DFT results

PBEsol with spin-orbit coupling in second variation run on Fe3Pd2Pt (space group Cmmm) finished: orbital moment m_L of the most magnetic atom calculated with PBEsol = 0.068 μB
PBEsol with spin-orbit coupling in second variation run on HfCo3 (space group R-3m) finished: orbital moment m_L of the most magnetic atom calculated with PBEsol = 0.12 μB